C15 TaCo₂ (#227); r2SCAN meta-GGA; electronic DOS in a window of about ±0.2 eV centered on the Fermi energy: 0.932 states/eV per atom; near-EF spin polarization: 15.73 %; largest local magnetic moment (spin contribution): 1.677 μB
rhombohedral V₂Te₃ (#148), (0001) plane strained biaxially by -2%; GGA-PBEsol; electronic DOS in a window of about ±0.2 eV centered on the Fermi energy: 1.115 states/eV per atom; near-EF spin polarization: 73.37 %; largest local magnetic moment (spin contribution): 1.940 μB